First-principles data

GaF3(01-12) at its fivefold site, ligand transfer F* + Ga(CH3)3 → CH3* + GaF(CH3)2, which hands CH3 to a top Ga atom (originally bonded to 5 F), 2.01 nm² cell
functional: ωB97M-V//r2SCAN+rVV10
remark: not checked against measurements
energy of the deepest minimum found relative to the separated reactants: -2.56 eV
reaction energy from the deepest bound state found to the separated products: 2.76 eV

gaseous SiMe3(NMe2), name: (dimethylamino)trimethylsilane (DMATMS)
functional: G0W0@ωB97X-D3(BJ)//ωB97X-D3(BJ)
ionization energy of occupied level 1, counted from the highest, degenerate levels grouped: 8.4 eV
ionization energy of occupied level 2, counted from the highest, degenerate levels grouped: 10.9 eV
ionization energy of occupied level 3, counted from the highest, degenerate levels grouped: 11.8 eV
ionization energy of occupied level 4, counted from the highest, degenerate levels grouped: 12.9 eV
ionization energy of occupied level 5, counted from the highest, degenerate levels grouped: 13.7 eV
ionization energy of occupied level 6, counted from the highest, degenerate levels grouped: 14.1 eV

acid attack by aqueous H<sub>3</sub>O⁺ on the silicon nitride model cluster Si(NHSiH<sub>3</sub>)<sub>2</sub>F-NHSiH<sub>3</sub> with hydrolysis of its Si–N bond, plus 3 explicit H2O, etchant conc. 1 M, proceeding associatively
functional: LC-ωPBE-D3(BJ)/SMD//B3LYP-D4
remark: this method missed its lab check; in ωB97M-V/SMD it lies below a neighboring minimum, so is no barrier from that side
Gibbs free energy of the second transition state (H transfer) relative to the separated reactants at 25 °C: 32.4 kJ mol⁻¹
Gibbs free energy change at 25 °C from the isolated reactants to the third transition state (transfer of hydrogen): 26.9 kJ mol⁻¹

aqueous [Cu(NO3)(OH)(H2O)4], octahedral, doublet, ligand bound by 1 O; ligand, in any protonation state: nitrate
functional: B3LYP-D4/C-PCM with no outer waters
r(O–H) for the most positive H: 0.972 Å
zero point energy E<sub>ZP</sub>: 327.6 kJ mol⁻¹
ligancy of Cu: 6

bare monoclinic ZrO2(-111), Co atom (bonded to 7 C, and to Zr of the surface) of intact adsorbed CoCp(CO)2, coverage 0.75 per nm²
functional: r2SCAN ΔSCF on r2SCAN+rVV10 geometries
remark: its lab check passed, but had no case like this; its calibration, in a metal, may not carry over; less sure, as electrons probably drifted into a level that the hole pulls down; less sure for a transition metal in a compound
BE(Co 2p3/2) relative to E<sub>vac</sub> of the surface prior to adsorption (single-line experimental calibration): 785.13 eV

interstitial O at the Σ5 (210)[001] symmetric tilt grain boundary in diamond-cubic Si, charge 0, one solute atom per 0.99 nm²
functional: HSE06
remark: not checked against measurements
segregation energy at the most stable site, relative to an interstitial site in bulk Si (negative = favorable segregation): -0.81 eV

the reaction Ti(N(CH3)2)3(Cp)* + H* → Ti(N(CH3)2)2(Cp)* + HN(CH3)2* on Si/Ti-terminated C54-TiSi2(131) (axes a < b < c)
functional: rev-vdW-DF2
remark: this method puts whole depositions too far uphill; an adsorbate's ring lies on the surface, and has nearly left its metal
reaction energy with each species adsorbed separately: -2.41 eV

amorphous mixed oxide of indium, gallium and zinc in the atomic proportions 1:1:2, O atom (bonded to 3 In and 1 Zn; 3.48 Å from the defect) at an O vacancy holding one H (charge -1; as H on metal; the missing O was bonded to 1 In, 1 Ga and 2 Zn; nearest metals In at 2.0 Å, Zn at 2.0 Å, Zn at 2.1 Å, Ga at 2.2 Å and Zn at 3.4 Å)
functional: r2SCAN
remark: not checked against measurements; a learned potential made the glass; metals trap two of the electrons, and in HSE06 such forms are almost never as stable as charge +1; without the cell's charged background, about 0.2 eV higher per unit of positive charge; with the core hole its sign may differ
initial-state O 1s core-level binding energy shift relative to the O average in the defect-free film: 0.22 eV
initial-state ΔBE(O 1s) vs. the same atom without the defect: -0.11 eV

interstitial H near the Al<sub>2</sub>O<sub>3</sub>/As-terminated GaAs(001) interface, in GaAs, 1.0 Å from interface 2 (lower As-terminated GaAs(001) face/Al<sub>2</sub>O<sub>3</sub>), bonded to 1 As for q = +1 and 1 As for q = -1
functional: HISS
remark: one site in one model; the same calculation in HSE06 missed its lab check
effective correlation energy U_eff at charge state 0: -0.83 eV

BN (F-43m), interstitial B, net spin 0 μB at charge +1 and 1 μB at charge 0, in a metastable form at charge 0
functional: HSE06
remark: such values missed their lab check
relaxation energy in charge state +1, from the equilibrium geometry of charge state 0: 0.79 eV
electron–phonon coupling strength (Huang–Rhys factor) in charge state +1, from the geometry of charge state 0: 8.0
ħΩ (charge +1, +1/0 configuration coordinate): 90 meV
relaxation energy in charge state 0, from the equilibrium geometry of charge state +1: 0.51 eV
electron–phonon coupling strength (Huang–Rhys factor) in charge state 0, from the geometry of charge state +1: 5.6
ħΩ (charge 0, +1/0 configuration coordinate): 78 meV

wurtzite GaN (P6<sub>3</sub>mc, no. 186), Fe<sub>Ga</sub>–Li<sub>i</sub> complex, energetically preferred configuration in each charge state
functional: r2SCAN
remark: not checked against measurements
lowest eigenvalue of the elastic dipole tensor in charge state 0 (positive for lattice expansion): 7.2 eV
middle principal value of the elastic dipole tensor P<sub>ij</sub> at q = 0 (positive = expands the crystal): 8.9 eV
largest principal value of the elastic dipole tensor in charge state 0 (positive for lattice expansion): 9.7 eV

w-InN, Si<sub>N</sub>
functional: r2SCAN
net atomic charge of Si from Bader analysis, defect charge state +3: 2.52 e